Computed values

formula	space group	method	result
PtW₇Se₁₆	P1	r2SCAN+rVV10	theoretical bandgap energy 0.35 eV
Sc2NiAg	P4/mmm	r2SCAN	bulk modulus B 99 GPa